According to r2SCAN+rVV10, a C atom (in C12H33HfN4; bonded to 2 H, N and C; one of 4 alike) of reacted Hf(NEtMe)4 (turned into C12H33HfN4 (with H from the slab, on Hf and O)) on hydroxylated (-111) surface of monoclinic HfO2 (2.3 terminal OH/nm², 2.3 bridging OH/nm², 2.3 H2O/nm²) (adsorbate coverage of 0.76 per nm²) (remark: other products may be lower) has a length of the C–H bond of 1.10 Å, a length of the C–N bond of 1.47 Å, a carbon–carbon bond length of 1.52 Å and a vertical offset Δz from the highest non-H atom of the pre-adsorption surface of 4.4 Å.
According to r2SCAN with a full core hole, an O atom (neighbours Zn at 1.91 Å (which has 4 O), Zn at 2.01 Å (4 O), In at 2.30 Å (6 O)) in amorphous indium-zinc oxide (2:1 In:Zn) (undefected host, quenched structure no. 5, broadening width 1 eV, energies corrected to reproduce the experimental peak in ZnO) (remark: such values missed their lab check; a learned potential made the glass) has a photon energy at which the O K-edge absorption cross section first reaches 0.25 Mb of 531.22 eV, an absorption-weighted mean photon energy ⟨E⟩ at the O K edge from 528 to 548 eV of 537.92 eV, an O K-edge XANES peak energy (peak 1 of 3) of 533.8 eV, a photon energy of O K-edge absorption peak 2 of 3 of 536.5 eV and an E_peak (O K-edge absorption, peak 3 of 3) of 543.6 eV.
At the HSE06 on r2SCAN geometries level, Co_i in amorphous SnO2 (average of the lowest-energy sites of the cells) (remark: not checked against measurements; a learned potential made the glass) shows an ε(3+/2+) − E_v of 0.92 eV.
At the rev-vdW-DF2 level, a single Hf adatom on bare CoSi2(111), ending in a Si-Co-Si trilayer (remark: the same calculation in r2SCAN+rVV10 missed its lab check on barriers) shows an adatom migration barrier for hopping in the most favourable direction of 1.494 eV.
At the HSE06-D3(BJ)//r2SCAN+rVV10 level, the etch step SF4(g) → F (on 1 Si) + SF3 (on 1 C) (SF4 breaking its S-F bond) on bare 4H-SiC(11-20) (1.07 nm² cell) (remark: not checked against measurements) shows an energy of the product relative to the separated reactants of -2.76 eV.
According to r2SCAN+rVV10, the etch step (*Si)SiI3 + I2(g) → *SiI + SiI4(g) (I2 breaking the last Si-Si back bond; once the site has reacted with 2 HI) on Si(100)-(2×1), with one H on each dimer atom (1.18 nm² cell) (remark: may include the relief of strain in an etched pit) has a d(Si–I) of the new bond in the product of 2.54 Å.
At the HSE06 on r2SCAN geometries level, an In atom (bonded to 5 O; to 6 O without the defect; 2.46 Å from the defect) at an O vacancy (charge 0; the missing O was bonded to 4 In; nearest metals In at 2.0 Å, In at 2.2 Å, In at 2.5 Å, In at 2.5 Å and In at 3.4 Å) in amorphous In2O3 (a-In2O3) (remark: such values missed their lab check, which had only other elements; a learned potential made the glass; it may ionize in a larger cell) shows a nuclear quadrupole interaction constant C_Q(¹¹⁵In) of 217 MHz.
According to HISS, an aluminum–carbon defect pair (AlSi–CSi) in alpha-quartz SiO2 (spin magnetic moments of 2 and 1 μB in charge states +1 and 0, respectively) (remark: such values missed their lab check) has an E_em^vert (e⁻ capture, initial q = +1) of 6.16 eV and a vertical photoionization energy for hole emission from charge state +1 of 2.81 eV.
At the r2SCAN on HSE06 geometries level, a germanium–niobium defect pair (GeZr–NbZr) in monoclinic ZrO2 (charge -2, spin 1/2, about C1 symmetry, nucleus: Nb with 7 O at 2.00 to 2.28 Å, part of the defect and with the most spin) (remark: not checked against measurements) shows a ⁹³Nb quadrupolar coupling constant (C_Q) of -101 MHz.
At the HSE06 on r2SCAN+rVV10 geometries level, wurtzite GaN with 16.7% Zn and 16.7% Si on the cation sublattice ((0001)-oriented film at -2% biaxial strain, single Ga32Zn8Si8N48 special quasirandom structure, lowest unconstrained polarization-switching path found for 48 formula units) (remark: not checked against measurements) shows an energy barrier for polarization reversal of 112.1 meV per formula unit.
At the harmonic transition-state theory on optB88-vdW//rev-vdW-DF2 level, CH3Cl* → CH3* + Cl* on θ-CuAl2(101) (Al/Cu-terminated) (remark: the same calculation in rev-vdW-DF2 missed its lab check on barriers) shows a log10(k_f/s⁻¹) at 200 °C of 5.9, a log10(k_f/s⁻¹) at 300 °C of 7.0, a log10(k_f/s⁻¹) at 400 °C of 7.7, a log10 of the reverse rate coefficient in s⁻¹ per surface site at 300 °C, for unit coverages of the reacting species of -9.2 and a common logarithm of the reaction probability per molecule striking the surface from the gas at 300 °C of -4.8.
At the r2SCAN ΔSCF on r2SCAN+rVV10 geometries level, a surface Mo atom (bonded to 10 Mo, and to N of the adsorbate; 0.2 Å above the adsorbate-free surface's top heavy atom; one of 3 alike) beside intact adsorbed Hf(NEtMe)4 on clean Mo(110) (adsorbate coverage of 0.65 per nm²) (remark: its lab check passed, but had no case like this) shows a Mo 3d5/2 core-level binding energy (CLBE, Fermi-level reference, aligned to one measured peak) of 227.78 eV, a ΔBE(Mo 3d5/2) vs. the substrate peak of -0.12 eV, an initial-state part of BE(Mo 3d5/2) − BE(substrate Mo 3d5/2) of 0.00 eV and a final-state relaxation term in BE(Mo 3d5/2) − BE(substrate Mo 3d5/2) of -0.12 eV.
According to r2SCAN+rVV10//rev-vdW-DF2, the reaction SiI3OH* → SiI3* + OH* on Mo/Si-terminated tetragonal MoSi2(110) (remark: not checked against measurements) has an energy of reaction with all species adsorbed separately of 0.03 eV.
At the DD-PBE0 on HSE06 geometries level, a calcium–nitrogen defect pair (CaY–NO) in C-type Y2O3 (charge +2, spin 1, on the Y site with 6 O at a mean 2.28 Å, about C1 symmetry, nucleus: Y with 6 O at 2.13 to 2.62 Å, 3.37 Å from the atom with the most spin) (remark: the isotropic part lacks core polarization) shows an isotropic hyperfine constant a of yttrium-89 of -2.60 MHz and a ⁸⁹Y uniaxial hyperfine constant (A∥ − a_iso)/2 of -0.55 MHz.
According to LDA on r2SCAN+rVV10 geometries, a free-standing (0001) film of 6 cation layers cut from hexagonal (P-3m1) La2O3 (indexed on a 3.9 × 3.9 × 6.1 Å cell, 2×2 cell, bare, doped with 1 Si for La and 1 N for O per 53 Å² cell, dopants in the outermost cation layer) (remark: not checked against measurements; includes a lasting rearrangement of the host) has a solution energy (taking up α-cristobalite and NH3 and giving off hexagonal La2O3 and H2O) of 1.611 eV per Si and a change in vacuum-level offset upon doping (face nearer the dopants minus far face) of -0.45 eV.
At the level of a collision-limit estimate on r2SCAN-D4//PBE0-D3(BJ), the gas-phase reaction LaCp2(OtBu) → LaCp2 + OtBu (remark: not checked against measurements) shows a log10 of the upper-bound first-order rate constant (s⁻¹) in the high-pressure limit at 200 °C of -31.0, a log10 of the upper-bound first-order rate constant (s⁻¹) in the high-pressure limit at 300 °C of -22.2 and a log10 of the upper-bound first-order rate constant (s⁻¹) in the high-pressure limit at 400 °C of -16.0.